First-principles data

compound, symmetry, method, result
NaCuMn2F8, P-1, r2SCAN+U, volume 13 Å³ per atom
AsMnNi, "Pnma, orthorhombic", PBE, calculated band gap 0.0 eV
Ba2AuAs, Cmcm, r²SCAN, density 6.08 g/cm³; energy above competing phases 120 meV/atom; cohesive energy 3.63 eV/atom; states at Fermi level 0.44 per eV per atom
SrMg2Bi2, P-3m1, r²SCAN, density 5.75 g/cm³; energy above competing phases -106 meV/atom; cohesive energy 2.71 eV/atom
H₄K₂Pd, "P4/mmm, tetragonal", r2SCANh, magnetic moment 0.0 μB per atom
Cu₃Mn₄O₁₂Zr, "Im-3, cubic", r²SCAN, largest atomic moment 2.90 μB; magnetisation 0.68 T; size of the spin polarisation at Fermi level 100 %
Ba₂BiF, "P4/nmm, tetragonal", r²SCAN, density 6.19 g/cm³; energy above competing phases 14 meV/atom; cohesive energy 4.12 eV/atom
As₄CaCo₄Sr, "P4/mmm, tetragonal", r²SCAN, volume 17 Å³ per atom
BaCdP₂Zn, "P3m1, trigonal", r2SCAN+rVV10, formation energy -0.7 eV per atom
scheelite-type strontium tungstate, -, r2SCAN+rVV10, volume 14 Å³ per atom
Pd₂Se₃Te, "P1, triclinic", r2SCAN+rVV10, formation energy -0.3 eV per atom
Fe₅La₂Ni₁₂, "P6₃/mmc, hexagonal", r²SCAN, magnetic moment 1.1 μB per atom